Within r2SCAN+rVV10, rhombohedral Ba3Ag4 in R-3 is found to have a formation energy from the elements of -0.18 eV per atom. Mg2Ni3Cu in R-3m (compare: elements) was studied in RPBE, where its RPBE equilibrium volume equals 14.00 Å3/atom and its RPBE formation energy equals -0.181 eV per atom. LaCuSb2 in P4/nmm was studied in DFT-PBEsol, where its modulus of elasticity in shear equals 33 GPa and its elastic modulus equals 85 GPa. Within r2SCAN+rVV10, monoclinic ordered K0.5Na1.5SrTeI2 in C2/m is found to have a net spin moment of 0.00 μB/atom. tetragonal LaMnSi in P4/nmm was studied in DFT-HSE06, where its calculated electronic band gap equals 0.00 eV. tetragonal Cu4Mg8Al3SiSe16 in P-42m was studied in r2SCANh, where its calculated electronic band gap equals 1.21 eV. the rhombohedral Ni3Al2Si3(11-20) surface in R-3m (spin polarisation off) was studied in DFT-r2SCAN, where its work function φ equals 4.89 eV. Within DFT-r2SCAN, Mn2Pd in Immm is found to have a maximum local magnetic moment of 3.96 μ_B, a μ_0M of 0.00 T, a magnitude of the spin polarization at the Fermi level of 0.00 % and an energy change from FM to the most stable non-FM ordering of -283.9 meV per magnetic atom. trigonal La4Cu3Si3HI in P3m1 was studied in DFT-r2SCAN, where its formation energy from the elements equals -0.79 eV per atom. orthorhombic SbAsS3 in Pnma was studied in DFT-HSE06, where its calculated minimum direct band gap equals 2.02 eV. Within the study of a defect (r2SCAN, against HSE06's band edges), a K-for-Ba substitution in hexagonal Ba2IrNbO6 in P63/mmc is found to have a defect formation energy for a midgap Fermi level, minimized over the allowed atomic chemical potentials of -0.75 eV. Within r2SCAN+rVV10, Ti6CoSi2 in P-62m is found to have a modulus of elasticity in shear of 89 GPa and an elastic modulus of 223 GPa. Within r2SCAN+rVV10, zinc-blende BeSe in F-43m is found to have a calculated electronic band gap of 3.05 eV. Experimentally, it has a band gap of 4.0 eV. Within DFT-r2SCAN, tetragonal NH4MgF3 in I4/mcm (face: (0 0 1)) is found to have an A({001})/A_total from the Wulff construction of 16 %. Fe2ZrGa in Fm-3m was studied in DFT-r2SCAN, where its modulus of elasticity in shear equals 35 GPa and its elastic modulus equals 96 GPa. Within DFT-r2SCAN, the orthorhombic ZrZnSi(101) surface in Pnma is found to have a work function φ of 4.70 eV. monoclinic As2Te3 in P21/c was studied in HSE06+D3, where its formation energy from the elements equals 0.03 eV per atom. Experimentally, As2Te3 (monoclinic, C2/m) has a formation enthalpy of -37.7 kJ/mol (298.15 K). Within r2SCAN+rVV10, tetragonal BaNiGeO in P4/nmm (remark: the magnetic order is undecided) is found to have a maximum local magnetic moment of 0.09 μ_B, a μ_0M of 0.02 T, a magnitude of the spin polarization at the Fermi level of 9 % and an energy change from FM to the most stable non-FM ordering of 1 meV per magnetic atom. rhombohedral LuMn26Co27 in R3m was studied in DFT-r2SCAN, where its bulk modulus equals 183 GPa. the monoclinic Fe6Ga5(010) surface in C2/m was studied in DFT-r2SCAN, where its specific surface energy equals 1.72 J m⁻². triclinic BiTeOF7 in P-1 was studied in DFT-HSE06, where its calculated minimum direct band gap equals 5.29 eV, its calculated E_g^SOC equals 5.10 eV, its ρ_calc equals 4.06 g/cm^3 and its decomposition energy (negative if stable) equals 21 meV/atom. Within r2SCAN+U, Ba4AgMo5O20 in P-1 is found to have a modulus of elasticity in shear of 21 GPa and an elastic modulus of 56 GPa. Within DFT-r2SCAN, the (112) surface of SrPd2Bi2 in P4/nmm is found to have a work function φ of 3.84 eV. Within r2SCAN+rVV10, cubic Cs2AgBiBr6 in Fm-3m is found to have a formation energy from the elements of -1.30 eV per atom.